Calculated properties

Task: estimate the r²SCAN result for AcNaO₂ (space group R3̄m).
Answer: magnetic moment per atom 0.00 Bohr magnetons per atom

Task: estimate the r²SCAN+rVV10 result for CsF₂I (space group P4/mmm).
Answer: magnetic moment per atom 0.00 Bohr magnetons per atom

Q: What does r²SCAN give for Ag₂Mg₇Na₅Sb₇ (space group Pm)?
A: The magnetic moment per atom is 0.00 Bohr magnetons per atom.

Task: estimate the r²SCAN result for CGeLiN₃ (space group P3m1).
Answer: magnetic moment per atom 0.00 Bohr magnetons per atom

Q: What does r²SCAN give for Hg₃Zr (space group Pm3̄m)?
A: The magnetic moment per atom is 0.00 Bohr magnetons per atom.

Q: What does r²SCAN give for Co₃Sb₄Zr₃ (space group Fdd2)?
A: The magnetic moment per atom is 0.11 Bohr magnetons per atom.

Task: estimate the r²SCAN result for Cs2KSbF6 (space group R3).
Answer: magnetic moment per atom 0.00 Bohr magnetons per atom

Q: What does r²SCAN+rVV10 give for AsBrTe (space group C2/m)?
A: The magnetic moment per atom is 0.00 Bohr magnetons per atom.

Q: What does r²SCAN give for Ca₂Cd₂Y (space group P4/mbm)?
A: The magnetic moment per atom is 0.19 Bohr magnetons per atom.

Q: What does r²SCAN give for FLuS (space group R3̄m)?
A: The magnetic moment per atom is 0.00 Bohr magnetons per atom.

Task: estimate the r²SCAN result for B₂LiNbO₆ (space group R3̄).
Answer: magnetic moment per atom 0.00 Bohr magnetons per atom

Q: What does r²SCAN give for B₂RhTi₂ (space group P4/mbm)?
A: The magnetic moment per atom is 0.00 Bohr magnetons per atom.

Task: estimate the r²SCAN result for BBeHf (space group I4₁md).
Answer: magnetic moment per atom 0.00 Bohr magnetons per atom

Q: What does r²SCAN give for Nb₂Pt₃SbSn₂ (space group Imm2)?
A: The magnetic moment per atom is 0.00 Bohr magnetons per atom.

Q: What does r²SCAN give for Co₄HfPa₃Sn₄ (space group P4̄3m)?
A: The magnetic moment per atom is 0.00 Bohr magnetons per atom.

Q: What does r²SCAN give for Cu₂La₂Mg (space group Cmmm)?
A: The magnetic moment per atom is 0.00 Bohr magnetons per atom.

Q: What does r²SCAN give for GaGe₂Y₅ (space group Cmcm)?
A: The magnetic moment per atom is 0.00 Bohr magnetons per atom.

Task: estimate the r²SCAN result for FeOs (space group Pm3̄m).
Answer: magnetic moment per atom 0.00 Bohr magnetons per atom

Task: estimate the r²SCAN result for CuPb₄Te₅Tl (space group I4̄).
Answer: magnetic moment per atom 0.00 Bohr magnetons per atom

Task: estimate the r²SCAN result for O₅SnTi₂ (space group P2₁/c).
Answer: magnetic moment per atom 0.00 Bohr magnetons per atom

Task: estimate the r²SCAN result for CsNaLi3Cl5 (space group Pm).
Answer: magnetic moment per atom 0.00 Bohr magnetons per atom

Task: estimate the r²SCAN+rVV10 result for AlGa₆ (space group R3̄m).
Answer: magnetic moment per atom 0.00 Bohr magnetons per atom

Task: estimate the vdW-DF-cx result for Ta2NbS3Cl3 (space group P3m1).
Answer: magnetic moment per atom 0.00 Bohr magnetons per atom

Task: estimate the r²SCAN result for InNi₃S₂Zn (space group R3̄m).
Answer: magnetic moment per atom 0.00 Bohr magnetons per atom

Q: What does r²SCAN+rVV10 give for defect chalcopyrite In₂Te₄Zn?
A: The magnetic moment per atom is 0.00 Bohr magnetons per atom.

Task: estimate the r²SCAN+rVV10 result for Ge₃KNa₂Ni (space group Cmcm).
Answer: magnetic moment per atom 0.00 Bohr magnetons per atom

Task: estimate the r²SCAN+rVV10 result for AcCrS3 (space group Imma).
Answer: magnetic moment per atom 0.00 Bohr magnetons per atom

Q: What does r²SCAN give for SrMgHg2 (space group Fm-3m)?
A: The magnetic moment per atom is 0.00 Bohr magnetons per atom.

Task: estimate the r²SCAN+rVV10 result for antiperovskite ClLi₃O.
Answer: magnetic moment per atom 0.00 Bohr magnetons per atom

Task: estimate the r²SCAN result for SrAcTl2 (space group Fm-3m).
Answer: magnetic moment per atom 0.00 Bohr magnetons per atom

Task: estimate the r²SCAN result for PdSn₂ (space group Cmce).
Answer: magnetic moment per atom 0.00 Bohr magnetons per atom

Q: What does r²SCAN+rVV10 give for CuNSc₃ (space group Pm3̄m)?
A: The magnetic moment per atom is 0.24 Bohr magnetons per atom.